DFT results

| crystal | space group | system | functional | remark | result |
|---|---|---|---|---|---|
| Fe₄NbB₂ | Cmmm | - | MACE-MPA-0 (machine-learned potential) | doubtful: it relaxed to a cell whose proportions differ from the given one's by over 8% | volume 10 Å³ per atom |
| BiCuO₃ | - | film with its surfaces parallel to the (001) planes, slab thickness of about 13 Å, indexed in the ordered cell, Bi atoms nearest the surface replaced with As | r²SCAN | - | ionization potential 6.5 eV |